Calculated properties

trigonal Cu3MgSc2 [P-3m1, #164] | DFT-r2SCAN | E_form -0.22 eV/atom
rhombohedral Ho4S2Se [R-3m, #166] | DFT-r2SCAN | E_form -1.87 eV/atom
trigonal As2Bi4S3 [P-3m1, #164] | r2SCAN+rVV10 | E_form -0.23 eV/atom
NaLiCrO4 [Cmcm] | r2SCAN+U | E_form -2.03 eV/atom
hexagonal AlB2 [P6/mmm, #191] | DFT-r2SCAN | E_form -0.04 eV/atom [experiment: formation enthalpy -67 kJ/mol (hexagonal)]
hexagonal La5Pb3Zn [P6_3/mcm, #193] | DFT-r2SCAN | E_form -0.69 eV/atom
orthorhombic CrVO4 [Cmcm] | DFT-r2SCAN | E_form -2.52 eV/atom
cubic RhZn7 [Fm-3m, #225] | DFT-r2SCAN | E_form -0.18 eV/atom
hexagonal HfMoP [P-62m, #189] | r2SCAN+rVV10 | E_form -1.06 eV/atom
BaBi2Nb2O9 [Cmc21] | HSEsol | E_form -2.38 eV/atom
rhombohedral ordered Hf0.5Zr0.5C [R-3m, #166] | DFT-r2SCAN | E_form -1.04 eV/atom
tetragonal Ge2O6Zr [P4_2/mnm, #136] | r2SCAN+rVV10 | E_form -2.42 eV/atom